[r2SCAN+rVV10] Tl2Hg2ZnSe4 [C2/c, monoclinic]: static permittivity = 21.0